Formula & Symmetry & Case & Method & Remark & Result \\
\hline
SrCaSi & Pnma, no. 62 & for T = 600 K & DFT (r2SCAN) & - & single-grain lattice thermal conductivity κ$_l$ (a axis, 100 nm grain) 0.98 W/m-K; phonon thermal conductivity in the b direction inside one 100 nm grain 1.1 W/m-K; c-axis lattice thermal conductivity of a single 100 nm grain 1.1 W/m-K \\
Sr4SnS5 & I4 & electrons & r2SCAN+SOC & - & thermoelectric power at room temperature and a carrier density of 1e+18 cm⁻³ -498 uV/K; thermoelectric power at room temperature and a carrier density of 1e+19 cm⁻³ -304 uV/K; thermoelectric power at room temperature and a carrier density of 1e+20 cm⁻³ -134 uV/K; thermoelectric power at room temperature and a carrier density of 1e+21 cm⁻³ -66 uV/K \\
SrYCuTe2Se & Cmcm, no. 63 & holes & HSE06+SOC & - & thermoelectric power at 900 K and a carrier density of 1e+18 cm⁻³ 598 uV/K; thermoelectric power at 900 K and a carrier density of 1e+19 cm⁻³ 406 uV/K; thermoelectric power at 900 K and a carrier density of 1e+20 cm⁻³ 224 uV/K; thermoelectric power at 900 K and a carrier density of 1e+21 cm⁻³ 79 uV/K \\
BaSr2CaTe4 & P2/m & - & r2SCAN+rVV10 and r2SCAN & - & strongest IR peak position 113 cm⁻¹; infrared intensity I$_{IR}$ of the strongest IR-active phonon 288 km/mol; total intensity of the IR-active modes 1471 km/mol; frequency of the highest polar LO mode 185 cm⁻¹ \\
Ca4GeP4 & P42/nmc & at 300 K & DFT (r2SCAN) & - & median phonon MFP for thermal transport 51 nm; median heat-carrier speed 3.2 km s⁻¹; median phonon scattering time for heat-carrying modes 15 ps \\
Mg$_2$In$_2$Te$_5$ & P$\bar{3}$m1, no. 164 & - & r2SCAN+rVV10 and r2SCAN & - & electron Fröhlich parameter α$_e$ 0.561; electron-polaron binding energy E$_b$ 11 meV; electron effective mass including polaronic renormalisation 0.13 m_0; hole polaron coupling constant (Froehlich alpha) 1.78; binding energy of the hole polaron 34 meV; average ħω_LO 19 meV \\
Ca2Nb2O7 & C2/m & electrons & HSE06+SOC & - & thermoelectric power at room temperature and a carrier density of 1e+18 cm⁻³ -737 uV/K; thermoelectric power at room temperature and a carrier density of 1e+19 cm⁻³ -538 uV/K; thermoelectric power at room temperature and a carrier density of 1e+20 cm⁻³ -340 uV/K; thermoelectric power at room temperature and a carrier density of 1e+21 cm⁻³ -142 uV/K \\
MnScIrO$_6$ & P$\bar{3}$1c, no. 163 & for T = 600 K & r2SCAN+U & - & frequency ω at which the normalized cumulative κ$_L$ of 100 nm grains reaches 50% 90 cm⁻¹; frequency ω at which the normalized cumulative κ$_L$ of 100 nm grains reaches 90% 269 cm⁻¹ \\
Zr$_2$Ni$_2$GaSb & I$\bar{4}$2d, no. 122 & holes in the valence band & r2SCAN+SOC & The undoped crystal's own electrons and holes change the coefficient by 10 μV/K or more up to 10¹⁸ per cm³ at 600 K and up to 10²⁰ at 900 K, and the second set's often at heavier doping and lower temperature too. Those values, of which some even have their sign reversed, hang on the gap, and on giving electrons and holes the same relaxation time. HSE06 gives these bands a gap of 0.71 eV & highest power factor normalised by the relaxation time at room temperature 25 ×10¹⁰ W/(m K² s); highest power factor normalised by the relaxation time at 600 K 45 ×10¹⁰ W/(m K² s); highest power factor normalised by the relaxation time at 900 K 51 ×10¹⁰ W/(m K² s) \\
Heusler Ni$_2$ZrIn & - & - & DFT (r2SCAN) & - & λ$_e$-ph 0.66; percentage of the electron-phonon coupling constant λ from the three lowest branches 56 %; superconducting transition temperature 2.7 K; T$_c$ (anisotropic) 2.9 K; McMillan superconducting critical temperature 2.9 K; Allen–Dynes T$_c$ 3.0 K \\
In$_3$GaO$_6$ & Ia$\bar{3}$, no. 206 & conduction electrons & HSE06+SOC & - & thermoelectric power at 900 K and a carrier density of 1e+18 cm⁻³ -448 uV/K; thermoelectric power at 900 K and a carrier density of 1e+19 cm⁻³ -255 uV/K; thermoelectric power at 900 K and a carrier density of 1e+20 cm⁻³ -95 uV/K \\
MgGa$_2$SiN$_4$ & I$\bar{4}$2m, no. 121 & for T = 600 K & DFT (r2SCAN) & - & single-grain lattice thermal conductivity κ$_l$ (a axis, 100 nm grain) 18 W/m-K; phonon thermal conductivity in the b direction inside one 100 nm grain 18 W/m-K; c-axis lattice thermal conductivity of a single 100 nm grain 15 W/m-K \\
Rb2SrV4O12 & P4/nbm & - & DFT (r2SCAN) & - & phonon free energy at 50 K 67 meV/atom; phonon free energy at 100 K 63 meV/atom; phonon free energy at 200 K 49 meV/atom; phonon free energy at 298 K 26 meV/atom; phonon free energy at 600 K -78 meV/atom; phonon free energy at 1000 K -271 meV/atom \\
CaBi2O5 & Cmcm & - & r2SCAN+SOC & The undoped crystal's own electrons and holes change the coefficient by 10 μV/K or more up to 10²¹ per cm³ at 300 K, up to 10²¹ at 600 K and up to 10²¹ at 900 K, and the second set's often at heavier doping and lower temperature too. Those values, of which some even have their sign reversed, hang on the overlap, and on giving electrons and holes the same relaxation time. r2SCAN can close a real gap. HSE06 gives these bands no gap & thermoelectric power of the undoped crystal at room temperature -3 uV/K; thermoelectric power of the undoped crystal at 600 K -5 uV/K; thermoelectric power of the undoped crystal at 900 K -6 uV/K \\
MgInGaTe$_4$ & I$\bar{4}$, no. 82 & - & r2SCAN+rVV10 & - & average self-force constant of Mg 77 N/m; average self-force constant of In 116 N/m; average self-force constant of Ga 126 N/m; average self-force constant of Te 100 N/m \\
MgCdSe$_2$ & I$\bar{4}$2d, no. 122 & - & DFT (r2SCAN) & - & ordinary refractive index 2.269; index of refraction for c-polarized light 2.267 \\